Simulation summary

- reaction H3PO4 + Hf(OH)3(OHf(OH)3) → P(O)(OH)2(OHf(OH)3) + Hf(OH)4 in water, purely implicit solvation in pure water, undissociated molecules at 1 M: r2SCAN-D4/SMD//B3LYP-D4 (remark: checked against only a few measurements) Gibbs energy of reaction at 25 °C -17.9 kJ/mol
- process HF + Si2H6 → SiH2F(SiH3) + H2 in the aqueous phase, purely implicit solvation in pure water, undissociated molecules at 1 M: ωB97M-V/C-PCM//B3LYP-D4 (remark: checked against only a few measurements) Gibbs energy of reaction at 25 °C -85.2 kJ/mol